Simulation summary

Q: What does HSE06 + one-dimensional multiphonon theory give for the N_O–N_O complex in baddeleyite-type hafnium oxide (on the O site with 3 Hf neighbours at a mean 2.08 Å and the O site with 3 Hf neighbours at a mean 2.08 Å, net spin 1 μB at charge +3 and 2 μB at charge +2, in a metastable form at charge +3) (remark: it has rearranged away from the named sites; the spin is unsure; other routes probably dominate; such values missed their lab check badly, and real capture can be far faster)?
A: The electron-capture cross section of the +3 charge state at 300 K, direct multiphonon process is 2.8e-24 cm², the electron-capture cross section of the +3 charge state at 450 K, direct multiphonon process is 1.1e-22 cm², the nonradiative electron capture coefficient at 300 K, direct multiphonon emission, for a center initially in charge state +3 is 2.7e-17 cm³/s and the thermal activation energy of σn near 300 K, electron capture at q = +3 is 0.20 eV.

Task: estimate the HISS + one-dimensional multiphonon theory with HSE06 coupling result for the Cu_Si defect in 3C-silicon carbide (space group No. 216) (net spin 2 μB at charge -1 and 1 μB at charge -2) (remark: the spin is unsure; from an extrapolated curve; such values missed their lab check badly, and real capture can be far faster).
Answer: electron-capture cross section of the -1 charge state at 300 K, direct multiphonon process 6.6e-17 cm²

Task: estimate the HSE06 + one-dimensional multiphonon theory result for the H_i–Ga_Al complex in α-alumina (space group No. 167) (net spin 1 μB at charge -2 and 0 μB at charge -3, in a metastable form at charge -3) (remark: the pair isn't bound at some charges; depends on where the coupling is taken; such values missed their lab check badly, and real capture can be far faster).
Answer: electron-capture cross section of the -2 charge state at 300 K, direct multiphonon process 1.7e-22 cm², electron-capture cross section of the -2 charge state at 450 K, direct multiphonon process 7.4e-21 cm², nonradiative electron capture coefficient at 300 K, direct multiphonon emission, for a center initially in charge state -2 3.3e-15 cm³/s and thermal activation energy of σn near 300 K, electron capture at q = -2 0.25 eV

Q: What does HSE06 + one-dimensional multiphonon theory give for Sn on Ga's site next to a vacancy of Zn in InGaZnO4 (space group P2/m) (with its cations ordered, net spin 1 μB at charge 0 and 0 μB at charge -1) (remark: one charge is never the lowest (negative U); the carrier changes its orbital on the way; such values missed their lab check badly, and real capture can be far faster)?
A: The electron-capture cross section of the 0 charge state at 300 K, direct multiphonon process is 8.7e-18 cm², the electron-capture cross section of the 0 charge state at 150 K, direct multiphonon process is 1.5e-18 cm², the electron-capture cross section of the 0 charge state at 450 K, direct multiphonon process is 3.1e-17 cm², the nonradiative electron capture coefficient at 300 K, direct multiphonon emission, for a center initially in charge state 0 is 2e-10 cm³/s and the thermal activation energy of σn near 300 K, electron capture at q = 0 is 0.08 eV.